| crystal | case | theory | remark | number of N lattice sites left unoccupied | number of Si lattice sites left unoccupied |
|---|---|---|---|---|---|
| trisilicon tetranitride (Si₃N₄) | primary knock-on nitrogen atom, β-Si3N4 structure, on a threefold axis, bonded to 3 Si, 182-atom cell at 0 K, kicked about 3° off the line of one of its bonds, towards that neighbour, 3° from pointing at a bonded neighbour, 87° from the c axis, on a line that passes 0.1 Å from the Si atom 1.7 Å ahead, one trajectory after a recoil of 56.3 eV | r2SCAN molecular dynamics | there may be one vacancy fewer | 1 | 2 |